DFT results

Within r²SCAN, orthorhombic Ti₄O₃N₂ (space group Pmmn, #59) is found to have a maximum magnetic moment on an individual atom of 0.32 μB, a volume magnetization μ_0M of 0.00 T, a spin polarization ratio at the Fermi energy (absolute value) of 0.00 % and an E(lowest non-FM order) − E(FM) of -7 meV per magnetic atom.
Within r²SCAN, the (112̄0) surface of hexagonal PdFe₄Re₃ (space group P6̄m2, #187) is found to have an E_vac − E_F of 4.5 eV.
Within r²SCAN, monoclinic NiFeAs₂ (space group P2₁/m, #11) is found to have a net magnetization of 0.0 μB per atom.
hexagonal Tc₆Ba₅O₁₈ (space group P6̄m2, #187) was studied in r²SCAN, where its net magnetization equals 0.0 μB per atom.
As measured, BaZnSnSe4 (orthorhombic) has a band gap of 1.88 eV. Within r²SCAN, BaZnSnSe4 (space group Pnnm) is found to have a calculated bandgap energy of 2.0 eV.
Ti2Si2O7 (space group C2/m) was studied in HSE06, where its net magnetization equals 0.0 μB per atom.
orthorhombic Cu₅Co₃Ca (space group Amm2, #38) was studied in r²SCAN, where its atomic volume equals 13 Å³ per atom.
Within the learned potential PET-MAD, at its own relaxed structure and not DFT's, NbAuSn2 (space group P-62m) is found to have a V_0 (MLIP-relaxed structure) of 21.12 Å³ per atom, a MLIP formation energy (MLIP-relaxed structures) of -0.062 eV/atom and a machine-learned force field energy above the hull of competing phases at MLFF-optimised geometries of 83 meV per atom.
Within r²SCAN, LiMgHfNbO6 (space group R3) is found to have an atomic volume of 11 Å³ per atom.
The (01-18) surface of Pt2Al3Si (space group R3m) was studied in r²SCAN, where its E_surf equals 1.5 J/m2.
ZrCoPd2 (space group P4/mmm) was studied in r²SCAN, where its atomic volume equals 15 Å³ per atom.
Ge5Te3 (space group P-3m1) was studied in r2SCAN+rVV10, where its atomic volume equals 27 Å³ per atom.
tetragonal Mn₄LuC₄ (space group I4/m, #87) was studied in r²SCAN, where its E_f equals -0.1 eV/atom.
Within r²SCAN, TiVN2 (space group P4/mmm) is found to have a maximum magnetic moment on an individual atom of 1.44 μB, a volume magnetization μ_0M of 0.00 T, a spin polarization ratio at the Fermi energy (absolute value) of 0.00 % and an E(lowest non-FM order) − E(FM) of -195 meV per magnetic atom.
Within r²SCAN, Heusler TiFe₂Sb is found to have a compression modulus of 151 GPa.
Within r²SCAN, monoclinic Hf₂ZnO₅ (space group Cc, #9) is found to have a calculated bandgap energy of 4.6 eV.
Within r2SCAN+rVV10, monoclinic C₃Sb₅As (space group C2/m, #12) is found to have a mass density of 5.85 g/cm3, a formation energy with respect to competing phases of 17 meV per atom, an atomization energy per atom of 4.45 eV/atom and a density of states at the Fermi energy of 0.07 per eV per atom.
Within r2SCAN0, trigonal NdCaLiF₆ (space group P3, #143) (remark: 4f levels left out) is found to have a calculated bandgap energy of 11.7 eV.
Within r²SCAN, trigonal barium metaantimonate (space group P3̄1m, #162) is found to have a compression modulus of 96 GPa.
Within r²SCAN, the (131̄) surface of monoclinic Cr₂CdS₃ (space group Cc, #9) is found to have an E_surf of 0.5 J/m2.
Within r2SCAN+rVV10, trigonal InCuXeBr₄ (space group P3̄, #147) is found to have a mass density of 4.79 g/cm3, a formation energy with respect to competing phases of 21 meV per atom and an atomization energy per atom of 2.50 eV/atom.
monoclinic V₅Li₈S₁₄ (space group P2₁/m, #11) was studied in r²SCAN, where its net magnetization equals 0.2 μB per atom.
Cu5Si3 (space group P21/m) was studied in r²SCAN, where its atomic volume equals 13 Å³ per atom.
cubic MoAl₃O₆ (space group Ia3̄, #206) was studied in r2SCAN+U, where its atomic volume equals 10 Å³ per atom.
Sr5P2O2 (space group Pbcm) was studied in r²SCAN, where its calculated bandgap energy equals 1.7 eV.
The (211) surface of ZnSnSb2 (space group I-42d) was studied in r2SCAN+rVV10, where its E_surf equals 0.7 J/m2.
monoclinic PtMn₃S₆ (space group C2/m, #12) was studied in r²SCAN, where its net magnetization equals 0.0 μB per atom.
rhombohedral InSc₃LaN₅ (space group R3m, #160) was studied in r²SCAN, where its atomic volume equals 13 Å³ per atom.
Within r²SCAN, MnFeGe2 (space group Pmn21) is found to have a mass density of 7.33 g/cm3, an atomization energy per atom of 3.92 eV/atom and a density of states at the Fermi energy of 0.427 per eV per atom.
Within r²SCAN, hexagonal GaIn₂NiO₆ (space group P6̄m2, #187) is found to have an atomic volume of 11 Å³ per atom.
Within HSE06, orthorhombic SnY₂Se₄ (space group Cmc2₁, #36) is found to have a calculated direct gap E_g^dir of 2.03 eV and a calculated fundamental gap including spin–orbit effects of 1.66 eV.
rhombohedral Co₁₆VLa₂ (space group R3m, #160) was studied in r²SCAN, where its atomic volume equals 13 Å³ per atom.